Crystal, Symmetry, Case, experimental value, Theory, Result
IrFe2(010) surface, Cmcm, -, -, DFT-r2SCAN, vacuum work function 5.01 eV
dititanium carbide, Fd-3m, -, -, the RPA on the bulk modulus (on r2SCAN's orbitals), RPA bulk modulus 149 GPa
Li6CuGa2, R-3m, (11-23) surface, -, DFT-r2SCAN, surface energy σ 0.69 J/m²
Be3SrO4, P-62c, -, -, DFT-HSE06, computed E_gap 5.73 eV
Mn3RhAs4, Pm, -, -, DFT-r2SCAN, magnetic moment 1.00 Bohr magnetons per atom
Li3GaB2O6, P-1, -, -, DFT-r2SCAN, bulk modulus B 73 GPa
Al2Fe3Ge(10-12) surface, P63/mmc, -, -, DFT-r2SCAN, vacuum work function 4.15 eV
Ti6Ni7Al16, Fm-3m, -, -, DFT-r2SCAN, volume per atom 13.9 Å3/atom
ordered LiTe0.5S1.5(100) surface, P21/c, -, -, r2SCAN+rVV10, surface energy σ 0.27 J/m²
MnNi3Mg3O8(01-12) surface, R-3m, -, -, r2SCAN+U, surface energy σ 1.16 J/m²
InSbTe3, P21/m, -, -, r2SCAN+rVV10, ρ_calc 6.39 g cm⁻³; energy relative to the most stable decomposition products 13 meV per atom; energy of cohesion 2.85 eV atom⁻¹; density of states at the Fermi energy 0.04 per eV per atom
molybdenum(VI) oxide, R3m, -, "MoO3 (Pnma): density = 4.7 g/cm³ (given as relative density); MoO3 (orthorhombic, Pnma): cohesive energy = 2136 kJ/mol (atomization energy at 0 K)", DFT-r2SCAN, ρ_calc 4.20 g cm⁻³; energy relative to the most stable decomposition products 19 meV per atom; energy of cohesion 5.59 eV atom⁻¹
Be3(PO4)2·2H2O, C2/c, -, -, r2SCAN+rVV10, E_form -2.24 eV atom⁻¹
NiNa2H5, P4/nmm, -, -, DFT-r2SCAN, bulk modulus B 24 GPa
OsNd2Si2(20-1) surface, C2/m, -, -, r2SCAN+rVV10, vacuum work function 2.71 eV
TeSe, P3121, -, -, r2SCAN+rVV10, E_form -0.02 eV atom⁻¹